Calculations on a surface Mo atom (bonded to O and 10 Mo, and to O of the adsorbate; 1.1 Å below the adsorbate-free surface's top heavy atom; one of 4 alike) beside reacted H2O2 (split into 2 × OH (on Mo)) on (110) surface of molybdenum with a 2×1 superstructure of oxygen in threefold hollows at half-monolayer coverage (0.89 nm⁻² coverage) with PBEsol ΔSCF on r²SCAN+rVV10 geometries (remark: other products may be lower) yield a Mo 3d5/2 core-electron binding energy (CEBE) from E_F on a scale anchored to one measured line of 228.08 eV and a Mo 3d5/2 chemical shift referenced to the substrate's own Mo 3d5/2 line of 0.19 eV.